{"compound": "Ta6AgPd3", "space_group": "Amm2", "method": "PBEsol", "modulus of rigidity (Hill average) [GPa]": 72.54, "aggregate Young's modulus Y (VRH) [GPa]": 195.1, "polycrystalline Poisson's ratio ν (Hill average)": 0.345, "longitudinal acoustic velocity (polycrystalline average) [km s⁻¹]": 4.491, "S-wave velocity of the polycrystalline material [km s⁻¹]": 2.187, "Debye temperature from elastic wave velocities [K]": 287.0}
{"compound": "CsIn3Br4", "space_group": "Cmmm", "system": "on the lattice of TlIn3Br4", "method": "r2SCAN", "mean NN distance [Å]": 3.267, "Cs-site bond length averaged over the 6 nearest neighbours [Å]": 3.433}
{"compound": "SrNi2Ga3", "space_group": "#191", "method": "r2SCAN", "ρ_calc [g cm⁻³]": 6.845, "mean NN distance [Å]": 2.607, "unit cell dimension a [Å]": 5.483, "unit-cell parameter c [Å]": 3.858, "Ga-site bond length averaged over the 8 nearest neighbours [Å]": 2.619}
{"compound": "AuNiAgIn", "space_group": "#22", "method": "r2SCAN", "near-Fermi-level density of states (DOS, window half-width ≈ 0.4 eV) [states/eV per atom]": 0.492, "largest normal-mode wavenumber at the simulation cell's Brillouin-zone center [cm-1]": 186.6, "formation energy referenced to the I-4m2 phases of AuAg2In and AuNi2In [meV per atom]": 67.67}
{"compound": "GaPbO3", "space_group": "#162", "method": "PBEsol", "modulus of rigidity (Hill average) [GPa]": 25.95, "aggregate Young's modulus Y (VRH) [GPa]": 69.62, "elastic stiffness c11 [GPa]": 162.5, "elastic stiffness c12 [GPa]": 63.53, "elastic stiffness c13 [GPa]": 35.51, "elastic stiffness c33 [GPa]": 96.80}
{"compound": "KSiO2H", "space_group": "#63", "method": "evGW0@r²SCAN", "calculated min. direct gap [eV]": 8.401}
{"compound": "Hf2LiIn", "space_group": "P4/mmm", "method": "PBEsol", "incompressibility [GPa]": 92}
{"compound": "Li5Pd", "space_group": "#189", "method": "optB88-vdW", "remark": "without LO-TO splitting", "highest phonon wavenumber at q = 0 (without LO–TO splitting) [cm-1]": 442}
{"compound": "RuCuZnSn", "space_group": "F-43m", "method": "OFR2", "formation energy [eV/atom]": 0.07}
{"compound": "Sr2BaGa", "space_group": "#99", "method": "PBEsol", "elastic stiffness c13 [GPa]": 11.18, "elastic stiffness c33 [GPa]": 23.16, "elastic stiffness c44 [GPa]": 12.47, "polycrystalline Poisson's ratio ν (Hill average)": 0.225, "longitudinal acoustic velocity (polycrystalline average) [km s⁻¹]": 2.909, "S-wave velocity of the polycrystalline material [km s⁻¹]": 1.732}
{"compound": "Al3P2As", "space_group": "#44", "system": "under biaxial strain of -0.8% in the (001) plane", "method": "r2SCAN", "unit cell dimension a [Å]": 3.887, "unit cell dimension b [Å]": 11.65, "unit-cell parameter c [Å]": 5.579, "ρ_calc [g cm⁻³]": 2.862, "mean NN distance [Å]": 2.376, "minimum first-shell distance around Al [Å]": 2.365}
{"compound": "Hf2TiSe4Te2", "space_group": "#12", "method": "optB86b-vdW", "remark": "doubtful: it includes the strain energy of another functional's geometry", "formation energy [eV/atom]": -1.09}
{"compound": "NiWF6", "space_group": "#148", "method": "LDA", "remark": "without LO-TO splitting", "highest phonon wavenumber at q = 0 (without LO–TO splitting) [cm-1]": 611}
{"compound": "Hf3ScN", "space_group": "#63", "method": "PBEsol", "calculated band gap [eV]": 0.00}
{"compound": "Nb4Pt", "space_group": "#12", "method": "HSE06", "near-Fermi-level density of states (DOS, window half-width ≈ 0.2 eV) [states/eV per atom]": 0.623}
{"compound": "WTaMoRu", "space_group": "#99", "method": "HSE06", "near-Fermi-level density of states (DOS, window half-width ≈ 0.2 eV) [states/eV per atom]": 0.414, "mean Fermi velocity ⟨v_F⟩ [10⁵ m/s]": 4.598}
{"compound": "iridium(IV) sulfide", "space_group": "#136", "method": "r2SCAN", "ρ_calc [g cm⁻³]": 8.073, "mean NN distance [Å]": 2.328, "unit cell dimension a [Å]": 5.348, "unit-cell parameter c [Å]": 3.688, "S-site bond length averaged over the 3 nearest neighbours [Å]": 2.341, "experiment": "IrS2 (Pnma): density = 8.43 g/cm³ (300 K)"}
{"compound": "Mg4SSeTe2", "space_group": "#8", "method": "HSE06", "formation energy [eV/atom]": -1.22}
{"compound": "YRuGa", "space_group": "#189", "method": "r2SCAN", "ρ_calc [g cm⁻³]": 7.784, "mean NN distance [Å]": 2.706, "unit cell dimension a [Å]": 7.340, "unit-cell parameter c [Å]": 3.562, "Y-site bond length averaged over the 13 nearest neighbours [Å]": 3.088}
{"compound": "K3AgC4N4", "space_group": "R3c", "method": "PBEsol", "incompressibility [GPa]": 14}
{"compound": "PbMgS2", "space_group": "#166", "method": "r2SCAN", "formation energy [eV/atom]": -1.13}
{"compound": "ScNiCu", "space_group": "#63", "method": "PBEsol", "remark": "without LO-TO splitting", "highest phonon wavenumber at q = 0 (without LO–TO splitting) [cm-1]": 264}
{"compound": "LiScS2", "space_group": "#164", "method": "rSCAN", "volume per atom [Å³ per atom]": 18.0}
{"compound": "MgHg3SSe2Te", "space_group": "#8", "system": "under biaxial strain of +2.4% in the (100) plane", "method": "SevenNet-l3i5+D3(BJ) (machine-learned potential)", "strain energy [meV per atom]": 6.918, "half-trace of the in-plane stress tensor (compression negative) [GPa]": 1.578}